Calculations on Cu4Cs2ClF11 (space group C2) with r²SCAN yield a density of 4.52 g/cm³ and a cohesive energy of 3.58 eV/atom.

Calculations on CrBaO2F (space group Cmcm) with r2SCAN+rVV10 yield a density of 5.81 g/cm³ and a cohesive energy of 5.49 eV/atom.

Calculations on AlZnCsSe3 (space group C2221) with r²SCAN yield a density of 4.12 g/cm³ and a cohesive energy of 3.36 eV/atom.

Calculations on Os2U2C (space group Pmmm) with r²SCAN yield a density of 17.10 g/cm³, an energy above competing phases of 84 meV/atom, a cohesive energy of 7.10 eV/atom and a states at Fermi level of 0.71 per eV per atom.